Calculations on MgB2GeO6 (R-3) (at 4 GPa) with HSE06 hybrid DFT yield a mean atomic volume of 8.5 Å3/atom. With DFT (PBEsol), we obtain for calcium gallium oxide (Ca2Ga2O5) (Ima2) (under uniaxial strain of +2.4% in the [010] direction) a mean atomic volume of 12.2 Å3/atom. Calculations on lead tin selenide (Pb7SnSe8) (Fm-3m) (ε_biax = +0.5% in the (001) plane) with r2SCAN-L yield a mean atomic volume of 29.7 Å3/atom. With MACE-MPA-0 (machine-learned potential), we obtain for intermetallic Fe6PtPdIr2 (P4mm) (remark: not the ground state) a mean atomic volume of 13.4 Å3/atom. With SevenNet-l3i5 (machine-learned potential), we obtain for CeCuIn2 (Cmcm) (remark: doubtful: it relaxed to a cell whose proportions differ from the given one's by over 8%) a mean atomic volume of 23.0 Å3/atom. With HSE06 hybrid DFT, we obtain for Ba3Nb2TiO9 (P-3m1) a mean atomic volume of 13.3 Å3/atom. With r2SCAN meta-GGA, we obtain for intermetallic CaLa2Ag6 (P6/mmm) (under uniaxial strain of -0.8% in the [11-20] direction) a mean atomic volume of 24.5 Å3/atom. Calculations on intermetallic TaMo6 (I4/mmm) with HISS yield a mean atomic volume of 15.7 Å3/atom.